CoCu3 (Pm-3m), spins up-up-down-down / DFT-PBEsol / mean distance to the nearest neighbour: 2.505 Å
Au7Ge (Fm-3m, no. 225) / DFT (LDA) / calculated band gap: 0.00 eV
Ir2NiSn (P4/mmm, no. 123), on the lattice of Co2NiSn / DFT-PBEsol / density of states within about 0.2 eV of the Fermi level: 0.700 states/eV per atom / mean Fermi velocity: 3.781 10⁵ m/s / largest spin moment on one atom: 0.000 μB
C2H8FN4O4P (Cc, no. 9), -0.8% uniaxial strain along [001] / HSE06+BSE / binding energy of the lowest direct exciton: 3.001 eV / energy of the lowest bright exciton: 4.810 eV / refractive index at 589 nm with excitons: 1.697
FePt2Ni (P4/mmm), +4.5% shear strain between [110] and [001] / EAM (force field) / energy relative to the unstrained cell: 7.030 meV/atom / shear stress: 3.942 GPa
KVHFBr2 (Pmmm), on the lattice of KVHFCl2 / TASK / net moment: 0.33 μB per atom
BaMgPH (P4/nmm, no. 129) / WC / volume: 21.4 Å³ per atom
Pb2SnSi3C6 (P1) / PBEsol+D3(BJ) / density of states within about 0.4 eV of the Fermi level: 0.119 states/eV per atom